Calculated properties

KCdSbCl6 (P312, No. 149), neutral native K interstitial, supercell of 27 atoms by optB88-vdW (remark: doubtful) -> net spin magnetic moment per cell 0.001 μB, largest single-site spin moment (m_max) 0.000 μB
MgCN2 (Pnma), S substituting for N (site 2 of 2), 1 in 16 by r²SCAN -> net spin magnetic moment per cell 1 μB, largest single-site spin moment (m_max) 0.167 μB
RaSrBr4 (R-3m, No. 166), neutral native Sr interstitial, supercell of 24 atoms by MS0 -> net spin magnetic moment per cell 2.001 μB, largest single-site spin moment (m_max) 0.273 μB
Ca6GeO8 (Fm-3m, No. 225), neutral Ca vacancy, supercell of 30 atoms by B3PW91 -> net spin magnetic moment per cell 2 μB
TaPtAl (F-43m), neutral Al-on-Pt antisite, 24-atom cell by rSCAN -> net spin magnetic moment per cell 2.998 μB, largest single-site spin moment (m_max) 0.459 μB
BaSrMg2Bi4 (I4mm, No. 107), Pb at the Bi position (site 2 of 3), 1/20 substitution by mBEEF (remark: doubtful: the moment doesn't fit the electron count, so bands are partly filled on this k-mesh) -> net spin magnetic moment per cell 0.504 μB, largest single-site spin moment (m_max) 0.026 μB
Zn3Mo2O9 (P21/m), Cd substituting for Mo (site 2 of 2), 1 in 4 by GGA-PBEsol -> net spin magnetic moment per cell 4 μB, largest single-site spin moment (m_max) 0.816 μB
Mg3BN3 (P4/mmm, No. 123), Au at the Mg position (5-fold site), 1/24 substitution by GGA-PBEsol (remark: doubtful) -> net spin magnetic moment per cell 1 μB
Fr2HCl (R-3m), neutral Fr vacancy, 28-atom cell by r2SCAN+D3(BJ)-ATM -> net spin magnetic moment per cell 1 μB, largest single-site spin moment (m_max) 0.208 μB
Ba2FeTaO6 (Fm-3m), Mn substituting for Fe, 1 in 4 by r²SCAN (remark: not the ground state) -> net spin magnetic moment per cell 18.93 μB, largest single-site spin moment (m_max) 4.087 μB
AgRhF4 (C2/c, No. 15), neutral Ag vacancy, supercell of 24 atoms by GGA-PBEsol -> net spin magnetic moment per cell 0.998 μB, largest single-site spin moment (m_max) 0.193 μB
Bi2Ge3O9 (P6_3/m, No. 176), Br at the O position (next to 1 Ge), 1/18 substitution by TASK -> net spin magnetic moment per cell 0.994 μB, largest single-site spin moment (m_max) 0.386 μB
Mg2SiO4 (Cmc2_1, No. 36), Sc at the Mg position (4-fold site), 1/12 substitution by GGA-PBEsol (remark: doubtful: the moment doesn't fit the electron count, so bands are partly filled on this k-mesh) -> net spin magnetic moment per cell 0.708 μB, largest single-site spin moment (m_max) 0.398 μB
In2GaAl3As6 (P31m, No. 157), Ge at the Al position, 1/9 substitution by GGA-PBEsol (remark: doubtful) -> net spin magnetic moment per cell 0.234 μB, largest single-site spin moment (m_max) 0.028 μB
RaIn2P2 (P6_3/mmc, No. 194), Cd at the In position, 1/12 substitution by MGGAC (remark: doubtful: the moment doesn't fit the electron count, so bands are partly filled on this k-mesh) -> net spin magnetic moment per cell 0.778 μB, largest single-site spin moment (m_max) 0.119 μB
KICl2 (R-3m, No. 166), Te at the I position, 1/7 substitution by r²SCAN -> net spin magnetic moment per cell 1 μB, largest single-site spin moment (m_max) 0.463 μB
La6TaO12 (R-3), neutral Cu interstitial, 38-atom cell by HSE06 -> net spin magnetic moment per cell 1 μB, largest single-site spin moment (m_max) 0.632 μB
CoB2SnO6 (R-3, No. 148), F at the O position, 1/18 substitution by GGA-PBEsol -> net spin magnetic moment per cell 8 μB, largest single-site spin moment (m_max) 2.390 μB
ScAuO3 (Cmmm, No. 65), neutral native Au interstitial, supercell of 30 atoms by r²SCAN -> net spin magnetic moment per cell 1 μB, largest single-site spin moment (m_max) 0.243 μB
InAl5P2As4 (P1, No. 1), neutral As vacancy (site 3 of 4), supercell of 24 atoms by DD-RSH-CAM (remark: doubtful) -> net spin magnetic moment per cell 0.500 μB, largest single-site spin moment (m_max) 0.064 μB
BeZnS2 (Pna21), neutral Be vacancy, 32-atom cell by TASK (remark: doubtful: the moment doesn't fit the electron count, so bands are partly filled on this k-mesh) -> net spin magnetic moment per cell 1.871 μB, largest single-site spin moment (m_max) 0.249 μB
alpha-NiMoO4 (C2/m), Pt substituting for Mo (site 1 of 2), 1 in 4 by r²SCAN -> net spin magnetic moment per cell 8 μB, largest single-site spin moment (m_max) 1.646 μB
Sc2InAl5N8 (Pm), neutral Al vacancy (site 2 of 5), 32-atom cell by GGA-PBEsol -> net spin magnetic moment per cell 3 μB, largest single-site spin moment (m_max) 0.544 μB
InGa3TeSe3 (P3m1), Cl substituting for Se (site 2 of 3), 1 in 12 by r2SCAN+rVV10 (remark: doubtful: the moment doesn't fit the electron count, so bands are partly filled on this k-mesh) -> net spin magnetic moment per cell 0.556 μB, largest single-site spin moment (m_max) 0.056 μB